First-principles data

* cubic lithium gold antimonide LiAuSb (space group F-43m, no. 216): isotropic Eliashberg theory in PBEsol isotropic Eliashberg Tc 0.3 K
* Na2LiCoF6 (space group P-31m): r2SCAN+U (remark: the magnetic order is undecided) maximum local magnetic moment 3.14 μ_B, spontaneous magnetization 0.00 T, FM stabilisation energy against the most favourable competing order 0.0 meV per magnetic atom
* rhombohedral Cs2Mg(TeO3)2 (space group R-3m, no. 166), start: r²SCAN: GW (G₀W₀@r2SCAN) computed band gap Eg 6.28 eV
* orthorhombic potassium niobium oxide K3NbO4 (space group Pmn21, no. 31): DFT-r2SCAN computed Eg (direct) 4.28 eV
* KCu2VS4 (space group Ama2): DFT-HSE06 computed band gap Eg 2.08 eV
* cubic RuPd3Al4 intermetallic (space group Im-3m, no. 229): a learned potential, Reuss's bound at 300 K, on a structure that the potential relaxed and DFT didn't Reuss-averaged bulk modulus BR at 300 K (ML potential) 175.9 GPa
* tetragonal titanium orthosilicate (space group I-4, no. 82): DFT-r2SCAN low-frequency dielectric constant 4.7 [observed: Ti0.5Si0.5O2 (alloy): static permittivity = 23 (sol-gel film calcined at 600 C, 0.5 kHz to 13 MHz, approximate)]
* rhombohedral scandia (space group R-3c, no. 167): GW (G₀W₀@r2SCAN) computed band gap Eg 6.83 eV [observed: Sc2O3 (bixbyite, Ia-3): band gap = 6.3 eV]
* Hf4Ti2C (space group R-3m): isotropic Eliashberg theory in PBEsol isotropic Eliashberg Tc 0.0 K
* monoclinic BaTiB2O6 (space group Cm, no. 8): DFT-r2SCAN r2SCAN-calculated ε_inf 3.31
* LiSc2MoSi2 (space group P21/m): DFT-r2SCAN total magnetic moment per atom 0.00 μ_B/atom
* orthorhombic silicon dichloride (space group Pnma, no. 62): optB86b-vdW computed band gap Eg 2.03 eV